crystal & case & method & remark & result \\
\hline
reaction MoCpCl2* → MoCl2* + (Cp)* on Mo(110) & - & optB88-vdW//rev-vdW-DF2 & this method puts whole depositions too far uphill & ΔE_rxn (species adsorbed separately) -0.47 eV \\
the gas-phase dissociation AlMe3(OH2)⁺ → AlMe2(OH2)⁺ + CH3 & - & ωB97M-V//ωB97X-D3(BJ) & not checked against measurements & D(0 K) 0.53 eV \\
polar orthorhombic (Pca21) Hf0.5Zr0.5O2 with La on 6.25% of the cation sites and Ta on 6.25% of the cation sites & film orientation (001), biaxial strain 0%, alloy model: one Hf14Zr14La2Ta2O64 SQS, domain state: single, tensor axes: 1 = long axis, 3 = P direction from the fluorite reference & r2SCAN meta-GGA & not checked against measurements & elastic constant C11 324 GPa; elastic constant C22 385 GPa; elastic constant C33 374 GPa; elastic constant C23 130 GPa; elastic constant C13 99 GPa; elastic constant C12 129 GPa \\
amorphous In-Ga-Zn oxide (In:Ga:Zn = 5:1:6) & O atom (bonded to 1 In and 3 Zn; 3.90 Å from the defect) at an O vacancy holding one H (charge -1; as H on metal; the missing O was bonded to 4 In; nearest metals In at 1.7 Å, In at 2.2 Å, In at 2.3 Å, In at 2.6 Å and In at 3.7 Å) & r2SCAN meta-GGA & not checked against measurements; a learned potential made the glass; it may ionize in a larger cell; metals trap two of the electrons, and in HSE06 such forms are almost never as stable as charge +1; without the cell's charged background, about 0.2 eV higher per unit of positive charge; with the core hole its sign may differ & initial-state ΔBE(O 1s) vs. the O mean in the defect-free film 0.52 eV; O 1s binding energy shift without final-state effects, relative to the same atom in the absence of the defect 0.26 eV \\
amorphous TiO2 with 4.1 OH/nm² & reaction O-H* + MoO2Cl2 → O-MoO2Cl* + HCl, 1.46 nm² surface unit cell, gas-phase pressure of 10 Pa & transition-state theory on ωB97M-V//r²SCAN+rVV10 & not checked against measurements; one patch of a glass that a learned potential made & kB T² d ln k_des/dT for the gaseous product at 250 °C 0.37 eV; common logarithm of k_des in s⁻¹ for the volatile product at 250 °C 11.7 \\
aluminum interstitial in amorphous HfO2 & in the +3 charge state, mean over the most stable site of each cell & r2SCAN meta-GGA & a learned potential made the glass & net atomic charge of Al from Bader analysis 2.59 e; total magnetic moment 0 μB \\
single Bi atom on Se-deficient freestanding monolayer 1H-MoSe2, one Se atom removed from the top surface & - & RPBE on r²SCAN+rVV10 geometries & the same calculation in r2SCAN+rVV10 missed its lab check & depth of the deepest binding site below the free-atom energy (positive if bound) 2.23 eV; energy of the lowest-energy site referenced to the adatom on the pristine sheet -2.27 eV \\
Ga_Si defect at a site 2.1 Å beneath the Ru/Si-terminated (110) surface of CsCl-structured RuSi & - & BEEF-vdW on rescaled rev-vdW-DF2 geometries & the same calculation in rev-vdW-DF2 missed its lab check on pure metals & Ga-on-Si defect formation energy E_f (chemical potentials: gas-phase GaH3 − 3/2 H2 for Ga, elemental solid for Si) -0.71 eV; energy change on moving the impurity to this site from an equivalent site 4.2 Å below the surface 0.15 eV \\
Co⁻ + NO channel in DEA to Co(NO) in the gas phase & - & ωB97M-V//ωB97X-D3(BJ) & not checked against measurements; the double hybrid and the other functionals disagree; a ground state's spin is unsure; spin-contaminated; lacks the spin-orbit correction & thermochemical onset at 0 K 0.26 eV \\
Ag_6/m-HfO2(-111) (clean surface) & adsorbed without reacting with the surface & DFT (PBEsol) & the same calculation in r2SCAN+rVV10 missed its lab check; the flat form isn't level & energy of the heaped or upright form less the flat-lying form -0.04 eV \\
bare TiN(100) & reaction SiMe(NMe2)3 → C7H20N3Si* + H* (by C-H scission, with the H going to the surface's N; SiMe(NMe2)3 = tris(dimethylamino)(methyl)silane), 1.16 nm² cell & r²SCAN+rVV10 & not checked against measurements & ΔE_rxn (separated reactants → adsorbed products) -0.41 eV \\
bare RuAl(110) & surface Ru atom (bonded to 6 Al and 4 Ru, and to C of the adsorbate; 0.1 Å above the adsorbate-free surface's top heavy atom; one of 2 alike) beside reacted HfCp(NMe2)3 (split into C11H22HfN3 (on Al and Ru) and H (on Ru)), coverage 1.00 per nm² & r²SCAN on r²SCAN+rVV10 geometries & other products may be lower & atoms-in-molecules (AIM) charge on Ru in the ground state -1.51 e; final-state Bader charge of Ru, including the core-hole charge -1.38 e; CLS_max − CLS_min for Ru 3d5/2 over like atoms (initial state) 0.11 eV \\